Computed values

With r2SCAN meta-GGA, we obtain for Hf₃Rh (Cmcm, no. 63) (keeping the Ti₃Rh lattice) an average distance from each atom to its closest neighbor of 2.676 Å and a ⟨d⟩ from the Hf site to its 14 NNs of 2.910 Å.

With HSE06 hybrid DFT, we obtain for elpasolite Cs₂NaYbCl₆ (biaxially strained by -2.4% in the (001) plane) (remark: doubtful) a hole effective mass mh* harmonically averaged over directions of 1.655 m0.

With DFT (PBEsol), we obtain for Mn₆Te₅S (R32, no. 155) (remark: not the ground state) a single-crystal elastic constant C13 of 23.97 GPa, a single-crystal elastic constant C33 of 54.72 GPa, a single-crystal elastic constant C44 of 39.96 GPa, a maximum spin magnetic moment on a single atom of 3.404 μ_B, a Poisson's ratio (Voigt–Reuss–Hill average) of 0.210 and a polycrystalline longitudinal sound velocity of 3.351 km s⁻¹.

With HSE06 hybrid DFT, we obtain for Ge₃Sn₂Se₂Te₃ (C2/m, no. 12) a calculated electronic band gap of 0.00 eV.

Calculations on Au₅SnSb (P4/mmm, no. 123) with DFT (PBEsol) yield a formation energy per atom of 0.01 eV per atom.

With DFT (PBEsol), we obtain for Cd₄ZnS₅ (R3m, no. 160) (biaxially strained by +2.4% in the (0001) plane) a hole effective mass mh* harmonically averaged over directions of 0.383 m0, a total energy per atom referenced to zero strain of 7.889 meV/atom and an average in-plane normal stress (+ tensile, − compressive) of 2.379 GPa.

With PET-OMAD-S (machine-learned potential), we obtain for Pb₂SnS₃ (Pmmn, no. 59) (biaxially strained by -1% in the (001) plane) an atomic volume of 24.7 A^3/atom.

With DFT (PBEsol), we obtain for CuAg₃Si₂Se₆ (P1, no. 1) a maximum first-shell bond length around silicon of 2.466 Å.

Calculations on orthorhombic BeSiN₂ (Pna2₁, no. 33) (-1.5% (010) biaxial strain, out-of-plane dimension fixed) with HSE06 hybrid DFT yield a calculated direct band gap of 6.693 eV, a hole effective mass mh* harmonically averaged over directions of 0.719 m0, a total energy per atom referenced to zero strain of 7.631 meV/atom and an average in-plane normal stress (+ tensile, − compressive) of -9.862 GPa.

Calculations on PdAgCuO₄ (Imma, no. 74) with BLYP yield an electronic DOS in a window of about ±0.4 eV centered on the Fermi energy of 0.485 states/eV per atom.

Calculations on Co3Pd2 (P-3m1) with BEEF-vdW yield a total magnetic moment per atom of 1.08 Bohr magnetons per atom.

Calculations on Hf3IrPdIn3 (P-6) with r2SCAN meta-GGA yield a crystal density of 12.29 g/cm³, an average distance from each atom to its closest neighbor of 2.796 Å, a unit-cell parameter a of 7.427 Å, a lattice constant c of 3.332 Å and a ⟨d⟩ from the Hf site to its 12 NNs of 3.054 Å.

Calculations on C₂H₂Cl₄ (P2₁/c, no. 14) with HSE06 hybrid DFT yield a calculated electronic band gap of 6.71 eV.

Calculations on LuFeSi (Pnma, no. 62) with DFT (PBEsol) yield a formation energy per atom of -0.68 eV per atom.

Calculations on Sc₃Y₂Ga₂N₇ (R3m, no. 160) with MACE-MPA-0 (machine-learned potential) yield a lowest zone-center optical phonon frequency (negative if imaginary) of 56.83 cm⁻¹.

Calculations on Ni₃P (I4̄, no. 82) with DFT-LDA yield an electronic DOS in a window of about ±0.4 eV centered on the Fermi energy of 0.645 states/eV per atom.

With PBE0, we obtain for LiCd2GaSe4 (I-42m) a calculated electronic band gap of 2.93 eV.

With PET-OMat-S (machine-learned potential), we obtain for Co3Ga2Ge2 (R-3m) (remark: without LO-TO splitting) a highest Γ-point phonon frequency of 259 cm⁻¹.

Calculations on Cs₂TlI₃ (Immm, no. 71) with PET-OMAD-S (machine-learned potential) yield an atomic volume of 50.1 A^3/atom.

Calculations on NbSi₂O₆ (P3̄1m, no. 162) (uniaxial strain ε = +0.75% along [0001]) with r2SCAN+rVV10 yield an electronic DOS in a window of about ±0.2 eV centered on the Fermi energy of 0.642 states/eV per atom.

Calculations on W₅Ag₃ (C2/m, no. 12) with PET-OMat-S (machine-learned potential) yield a formation energy per atom of 0.64 eV per atom.

With DFT (PBEsol), we obtain for YbNi2Ge2 (I4/mmm) an atomic volume of 15.6 A^3/atom.

With r2SCAN+D3(BJ), we obtain for HfZr2Se3Te2S (Cm) a unit-cell parameter a of 14.44 Å, a b of 3.823 Å, a lattice constant c of 9.446 Å, a crystal density of 5.936 g/cm³, an average distance from each atom to its closest neighbor of 2.676 Å and a β (conventional cell) of 108.3 °.

Calculations on URh₂Ge₂ (P4/nmm, no. 129) with r2SCAN meta-GGA (remark: not the ground state) yield a total magnetic moment per atom of 0.53 Bohr magnetons per atom.

Calculations on Mg3CdZn3O7 (R3m) with MACE-MPA-0 (machine-learned potential) yield a lowest zone-center optical phonon frequency (negative if imaginary) of 39.90 cm⁻¹.

With GW (G0W0 from r2SCAN), we obtain for Na₂La₂SbCl₅ (I4/mmm, no. 139) a calculated electronic band gap of 0.65 eV.

With DFT (PBEsol), we obtain for Ge₆TeSe₃S₂ (P1, no. 1) (biaxially strained by -3% in the (001) plane) an atomic volume of 21.1 A^3/atom.

With N12, we obtain for Ba₂SrAl₂SnS₉ (P3̄m1, no. 164) an atomic volume of 21.9 A^3/atom.

Calculations on LaCo (P6₃/mmc, no. 194) (biaxially strained by +0.5% in the (0001) plane) with DFT (PBEsol) yield an atomic volume of 21.6 A^3/atom.

With r2SCAN meta-GGA, we obtain for Na₂Ba₂UO₂S₄ (P1̄, no. 2) a calculated direct band gap of 1.459 eV.

Calculations on CuAgAl₂S₃Te (P1, no. 1) (P1 configuration, 50% heteroatomic pairs) with PET-OMat-S (machine-learned potential) yield an atomic volume of 22.6 A^3/atom.

With r2SCAN meta-GGA, we obtain for CdGa4Sb4S (R3m) (+0.8% uniaxial strain along [11-20]) an atomic volume of 28.3 A^3/atom.